Computed values

N_O defect in a-In-Ga-O (In/Ga = 1/5) | DD-PBE0 (remark: a learned potential made the glass; not checked against measurements, and a related check on crystals missed; the sites that gave a value needn't be typical) | standard deviation across sites of the reaction energy ΔE for V_O (q = +2) + ½N₂ → filled vacancy (q = -1) at E_F = E_CBM 1.18 eV
GaAl7N8 in Cm, Pd on Al's site, an ordered alloy, on the 2a site with 4 N neighbours at a mean 1.90 Å | HSE06 (remark: less sure for a partly filled d or f shell; the host's gap may be too narrow) | trap level E_t − E_v (-2/-3) 4.34 eV | trap depth E_c − E_t (-2/-3) 0.89 eV